| crystal | symmetry | system | method | remark | result |
|---|---|---|---|---|---|
| PtSn2TaS8 | P2/m | +1% biaxial strain in the (001) plane | r²SCAN+rVV10 | doubtful: the average over energy may be far from the value at the Fermi level itself, and can even change the other way | density of states within about 0.4 eV of the Fermi level 0.229 states/eV per atom |
| AlNi7 | I4/mmm | - | EAM (force field) | - | lowest optical phonon at the zone centre (negative if imaginary) 142.2 cm⁻¹ |